Computed values

## monoclinic Sr2CaMgCu4Sb4 [C2/m], ε_biax = -1% in the (001) plane
DFT (PBEsol) results
density of states within about 0.4 eV of the Fermi level: 0.117 states/eV per atom
energy relative to the unstrained cell: 1.472 meV/atom
mean in-plane stress, positive in tension: -1.051 GPa

## CoPtPdSi3 [P4mm]
DFT-LDA results
formation energy: -0.4 eV/atom